Q: What does r²SCAN molecular dynamics give for one impact of a neutral 6.8 eV Xe atom on Pt(111) without adsorbates (projectile launched 30° from the normal, aimed to miss one top-layer platinum atom by 1.76 Å and another by 1.02 Å, 0 K substrate, depths taken from the highest host atom, negative above it) (remark: one trajectory, not a mean)?
A: The projectile kinetic energy E_k at time 113.7 fs is 2.95 eV, the projectile kinetic energy E_k at time 149.7 fs is 2.44 eV, the projectile kinetic energy E_k at time 215.7 fs is 2.87 eV, the projectile kinetic energy E_k at time 245.7 fs is 2.89 eV, the projectile kinetic energy E_k at time 275.7 fs is 2.87 eV and the projectile kinetic energy E_k at time 335.7 fs is 2.80 eV.